DFT (LDA) run on CaRuSn [P4/nmm], (100) surface, 13.5 Å slab (remark: doubtful: it includes the strain energy of another functional's geometry) finished: specific surface energy = 1.37 J m⁻²
DFT (PBEsol) run on Co2PtNi3Al6 [P2/m], (100) surface, 12.2 Å slab finished: specific surface energy = 1.93 J m⁻²
BEEF-vdW run on AuSb [Fm-3m], (110) surface, 4.0 Å slab finished: specific surface energy = 0.62 J m⁻²
r2SCAN+SOC run on PdAu2Sn4 [C2/m], (110) surface, 11.7 Å slab (remark: doubtful: it includes the strain energy of another functional's geometry) finished: specific surface energy = 0.82 J m⁻²
MS-B86bl run on Pb2CdSe2Te [Immm], (010) surface, 12.1 Å slab (remark: doubtful: it includes the strain energy of another functional's geometry) finished: specific surface energy = 0.07 J m⁻²
PET-OMat-S (machine-learned potential) run on Si4C3Ge [Pmn21], (100) surface, 8.0 Å film finished: specific surface energy = 1.40 J m⁻²
DFT (PBEsol) run on IrSnTe4 [C2/m], (010) surface, 8.2 Å slab finished: specific surface energy = 0.68 J m⁻²
r2SCAN+D3(BJ) run on LaIr2GaGe [P4/nmm], (100) surface, 8.4 Å film (remark: doubtful: it includes the strain energy of another functional's geometry) finished: specific surface energy = 1.74 J m⁻²